Computed values

We ran optB88-vdW//rev-vdW-DF2 on the reaction SiHF* → SiF* + H* on Si-terminated PtSi(011) (axes b < a < c) (remark: not checked against measurements) and found that its energy of reaction with all species adsorbed separately is -0.38 eV.

When the reaction OH* + Si(nBu)(OH)3 → C4H11O3Si* + H2O (Si(nBu)(OH)3 = butyltrihydroxysilane) on amorphous Al₂O₃ with 7.2 OH per 100 Å² of surface (1.11 nm² cell) is calculated with HSE06-D3(BJ)//r2SCAN+rVV10 (remark: not checked against measurements; one patch of a glass that a learned potential made; the slab has a lower form), the final-state energy with products adsorbed, relative to reactants at infinite separation is -1.51 eV, the reaction energy to the fully separated products, referenced to the separated reactants is -0.61 eV and the byproduct desorption energy, E_des is 0.90 eV.

When low-density a-InGaZnO₄ (5.53 g/cm³) with interstitial H (Fermi level at the conduction band minimum, against ½H2) is calculated with HISS (remark: a learned potential made the glass; the activation energy is too high, to judge by measurements), the spread (σ) between samples of the lowest formation energy plus long-range migration barrier, charge +1 is 0.11 eV.

When the band of the C-C stretch of CH bonded to two C and Hf (mixed with the rock of CH3 bonded to N; skeletal bend at Hf bonded to five C, two N and O; the lower in wavenumber of 2 such; one mode per cell) at the reacting site before the step O-Hf(C5H5)(NMe2)2* → O-HfH(C5H5)(NMe2)* + MeN=CH2 (earlier: HfCp(NMe2)3 binds at O-H and loses NMe2 as HNMe2) on α-cristobalite SiO2(101) with 4.9 single silanols per nm² (1.6 nm² cell) is calculated with GGA-PBEsol (remark: not checked against measurements), the infrared intensity per cell for polarization perpendicular to the surface is 0.5 km/mol.

We ran RPBE on rescaled r2SCAN geometries on a freestanding 0.48-nm-diameter nanowire oriented along the [0001] direction of hexagonal Si₂V (space group P6₂22, No. 180) (9 atoms per repeat, as V3Si6) (remark: not checked against measurements; partly reconstructed from the ideal cut) and found that its energy per atom relative to the bulk crystal at 0 K is 1.207 eV/atom and its (E − E_bulk)/A at 0 K (A the nominal surface area) is 1.80 J/m².

We ran binary-encounter-Bethe (BEB) theory on Hartree-Fock orbitals with an ωB97M-V threshold on gaseous WCl4(OH) (name: tetrachloro(hydroxo)tungsten) (remark: not checked against measurements; Hartree-Fock's electronic state may differ from DFT's) and found that its total electron impact ionisation cross-section at 70 eV is 17.2 Å², its total electron impact ionisation cross-section at 100 eV is 16.8 Å², its total electron impact ionisation cross-section at 200 eV is 13.4 Å², its total electron impact ionisation cross-section at 500 eV is 7.89 Å² and its total electron impact ionisation cross-section at 1000 eV is 4.79 Å².

We ran ωB97X-D3(BJ) on the gas-phase reaction H2O + cyclo[CH2SiH2CH2SiH2] → CH3SiH2CH2SiH2OH (second reactant: a molecular model of a carbosilane ring of two Si; surface modeled: a low-k organosilicate) and found that its activation entropy ΔS‡ at 298 K and 1 bar for the singlet pathway from isolated reactants is -143.5 J/(mol K) and its change in zero-point energy on going from the free reactants to the singlet transition state is 1.3 kJ mol⁻¹.

When the homogeneous gas reaction in which RhH(CO)₃ oxidatively adds HI to afford RhH₂I(CO)₃ is calculated with CCSD(T)//ωB97X-D3(BJ) (remark: the same calculation in ωB97M-V missed its lab check on transition metals' reaction enthalpies; the path may end in a higher isomer of the product), the reaction enthalpy ΔHr (298 K) is -85.2 kJ mol⁻¹.

We ran ωB97M-V/SMD//B3LYP-D4 on the aqueous etch step in which H2O, aided by the H₂PO₄⁻ ion, breaks the Si-O bond of the SiO₂ model cluster Si(OH)₂F-OSiH₃ (3 further explicit waters, etchant at 1 mol/L, associative path) (remark: this method missed its lab check) and found that its ΔEel(separated reactants → product complex) is -43.8 kJ mol⁻¹.

When the gas-phase dissociative electron attachment e⁻ + PO(OH) → P(OH)⁻ + O is calculated with CCSD(T)//ωB97X-D3(BJ) (remark: not checked against measurements), the 0 K thermochemical limit for the reaction is 6.50 eV.

We ran r²SCAN on monoclinic (P21/c) ZrO2 with La on 3.12% of the cation sites and Cl on 1.56% of the anion sites (stress-free, one quasi-random Zr31LaO63Cl cell) (remark: not checked against measurements) and found that its direction-averaged optical permittivity is 4.89.

When the etch step CH3F(g) → CH3 (on 1 N) + F (on 1 Al) (CH3F breaking its C-F bond) on clean AlN(10-10) (0.93 nm² cell) is calculated with transition-state theory on rev-vdW-DF2//r2SCAN+rVV10 (remark: not checked against measurements), the log10 of the reaction rate per free site in s⁻¹ from the gas phase at 1 Torr and 250 °C is 3.1, the log10 of the reaction rate per free site in s⁻¹ from the gas phase at 1 Torr and 600 °C is 3.2, the log10 k (k in s⁻¹, reaction from the adsorbed state, 25 °C) is 0.3, the log10 k (k in s⁻¹, reaction from the adsorbed state, 250 °C) is 5.6 and the log10 k (k in s⁻¹, reaction from the adsorbed state, 600 °C) is 8.5.

We ran harmonic transition-state theory on RPBE//rev-vdW-DF2 on the reaction Cu(P(CH3)3)* → Cu* + P(CH3)3* on Al-terminated θ-CuAl2(001) precovered with 10.9 Al per nm² (1.46 nm² cell) and found that its log10 k_fwd (s⁻¹) at 200 °C is 5.7, its log10 k_fwd (s⁻¹) at 300 °C is 7.0, its log10 k_fwd (s⁻¹) at 400 °C is 7.9 and its 300 °C reverse rate constant per site at unit coverages, log10(k/s⁻¹) is 5.0.

When an unsupported (-101) nanosheet comprising 8 cationic layers of m-HfO₂ (P21/c) (at +1.5% biaxial strain, bare) is calculated with PBEsol on r2SCAN+rVV10 geometries (remark: not checked against measurements), the surface energy (mean of both faces, relative to the equally strained crystal) is 1.4 J/m², the energy above the unstrained bulk P21/c phase is 414.7 meV per cation, the bulk energy difference ΔE (equally strained parent crystal minus unstrained monoclinic P21/c) is 20.1 meV per cation and the absolute value of the vacuum-level discontinuity across the film is 0.00 eV.

We ran ωB97M-V/SMD//B3LYP-D4 with 12 explicit outer waters on the [Ga(C₂H₃O₃)(H₂O)₄]²⁺ complex in water (octahedral, singlet, ligand bound by 1 alcohol OH and 1 carboxyl O, protonated at coordinated alcohol O; ligand, in any protonation state: glycolate) and found that its total intrinsic atomic orbital (IAO) charge on the outer waters is 0.78 e.

When the reaction [C4H9O3P]H* + RuO4 → [C4H9O3P]RuO3(OH)* at a full inhibitor layer of butylphosphonic acid (bound by BuPO3H2 → PC4H10O3* + ½ H2; 5.4 per nm²), less one molecule per cell, on Cu(111) (clean surface) (1.48 nm² cell, gas at 10 Pa) is calculated with transition-state theory on optB88-vdW//r2SCAN+rVV10 (remark: not checked against measurements; from a constrained structure, not a true saddle; its electronic state is in doubt; the adsorbed precursor is ionized, so this holds only at about one per cell; the rate leaves out the wait in a deeper state, so may be far too fast; the reference layer relaxed to a lower form; the top may be a constrained point on the way into the layer; with estimated vibrations), the log10 of the site-normalised net rate (s⁻¹) at 150 °C, parallel reactions not considered is -0.5, the log10 of the site-normalised net rate (s⁻¹) at 250 °C, parallel reactions not considered is -0.5 and the log10 of the site-normalised net rate (s⁻¹) at 350 °C, parallel reactions not considered is -2.0.

We ran PBEsol (partly with r2SCAN force constants) + T-matrix and Boltzmann transport on Cr on Si's site in 4H-SiC (space group P63mc) (4H polytype, hexagonal (h) Si site, neutral, 2 unpaired electrons, 1e20 defects/cm³) (remark: the same calculation in r2SCAN missed its lab check; leaves out scattering by the defect's spin or reorientation; from a small supercell, whose images affect the defect strongly) and found that its avg. phonon-defect relaxation rate 1/τ_def (f = 2 THz) is 0.16 ns⁻¹, its avg. phonon-defect relaxation rate 1/τ_def (f = 3 THz) is 0.98 ns⁻¹, its avg. phonon-defect relaxation rate 1/τ_def (f = 4 THz) is 4.4 ns⁻¹, its avg. phonon-defect relaxation rate 1/τ_def (f = 6 THz) is 140 ns⁻¹, its avg. phonon-defect relaxation rate 1/τ_def (f = 8 THz) is 99 ns⁻¹ and its avg. phonon-defect relaxation rate 1/τ_def (f = 12 THz) is 66 ns⁻¹.

We ran LC-ωPBE-D3(BJ)/SMD//B3LYP-D4 on the wet-etch step in which aqueous H₃PO₄ breaks the Si-O bond of SiH(OH)₂-OSiH₃ (a cluster representing HSQ) (3 further explicit waters, etchant at 1 mol/L, an alternative to the lowest path found, associative path) (remark: this method missed its lab check) and found that its largest free energy barrier at 25 °C measured from the reactants or any preceding minimum is 69.2 kJ mol⁻¹.

When the reaction GeH4 → GeH3* + H* on bare Si₀.₅Ge₀.₅(100) slab whose surface dimers are buckled with p(2×2) periodicity (1.22 nm² cell) is calculated with r2SCAN+rVV10 (remark: one random arrangement of the alloy), the Ge-Ge separation at the saddle point (bond formed in the reaction) is 3.01 Å, the H–Si separation at the saddle point for the bond that forms is 1.69 Å, the dTS(Ge–H) of the bond cleaved in the reaction is 1.79 Å, the lower bound on the magnitude of the imaginary vibrational frequency at the transition state is 179 cm-1 and the zero-point correction to the TS energy referenced to the separated reactants is -0.03 eV.

When the Na_Al defect in monoclinic ordered Sc₀.₁₂₅Al₀.₈₇₅N (space group Cm, No. 8) (an ordered alloy, on the 2a site with 4 N neighbours at a mean 1.91 Å, in the growth that favours it most, with chemical potentials relative to the elements of 0 eV for Na and -2.23 eV for Al) is calculated with r2SCAN with HSE06 band edges + a polaron self-interaction correction (remark: a lower state may be missing; the host itself is unstable; the chemical potentials are unsure; not converged with the cell's size; not checked against measurements), the formation energy in the -1 charge state with the Fermi level at the valence band maximum is 6.03 eV.

We ran r2SCAN-D4/SMD//B3LYP-D4 with no outer waters on the reaction [InF₄(H₂O)₂]⁻ + F⁻ ⇌ [InF₅(H₂O)]²⁻ + H₂O in aqueous solution (remark: the same calculation in ωB97M-V/SMD missed its lab check; the method's mean absolute error on like measurements is 8.8 log units) and found that its decadic logarithm of the complexation constant at 25 °C is 11.4.

When a Zn atom (bonded to 4 O; 3.08 Å from the defect) at an O vacancy holding one H (charge -1; as H on metal; the missing O was bonded to 2 Ga and 1 Zn; nearest metals Ga at 1.9 Å, Zn at 1.9 Å, Ga at 2.4 Å, Zn at 3.2 Å and Ga at 3.3 Å) in amorphous Ga-Zn oxide (Ga:Zn = 1:1) is calculated with HSE06 on r2SCAN geometries (remark: such values missed their lab check; a learned potential made the glass; metals trap two of the electrons, and in HSE06 such forms are almost never as stable as charge +1), the ⁶⁷Zn quadrupole coupling constant (C_Q) is -22.1 MHz.

We ran HSE06-D3(BJ)//r2SCAN+rVV10 on the ligand transfer F* + SiCl4 → Cl* + SiFCl3, which hands Cl to the added Al atom (originally bonded to 5 F; already with 2 Cl in place of as many F) on α-AlF₃(01-12) carrying one AlF₃ adspecies (1.92 nm² cell) (remark: not checked against measurements; other bonds change too; the product has a lower form) and found that its energy of the separated products relative to the separated reactants is 0.55 eV and its reaction energy of the product desorption step is 1.24 eV.

We ran r2SCAN+rVV10 on rutile TiO₂ ((101) film at +1% biaxial strain, space group P1, the ideal rutile cell's axes) (remark: this method missed its lab check; its symmetry isn't settled; r2SCAN+rVV10 missed a lab check of how strain shifts anatase's soft mode; undoped rutile TiO2 comes out much too soft) and found that its ω_soft (E ∥ a) is 87 cm-1, its ω_soft (E ∥ b) is 79 cm-1, its wavenumber of the soft transverse optical phonon polarised along c is 87 cm-1, its soft-mode dielectric strength normalised to the sum over all polar phonons (E ∥ a) is 0.43, its fraction of the b-axis ionic permittivity due to the soft mode is 0.11 and its soft-mode fraction of the ionic dielectric constant along c is 0.62.